First-principles data

rhombohedral CrSiTe₃ in R3̄, at a temperature of 600 K by r2SCAN+rVV10 => frequency at 50% cumulative lattice thermal conductivity for 100 nm grains 50 cm⁻¹, frequency at 90% cumulative lattice thermal conductivity for 100 nm grains 82 cm⁻¹
La2NHTe in I-4m2, at 600 K by r²SCAN => frequency at 50% cumulative lattice thermal conductivity for 100 nm grains 66 cm⁻¹, frequency at 90% cumulative lattice thermal conductivity for 100 nm grains 140 cm⁻¹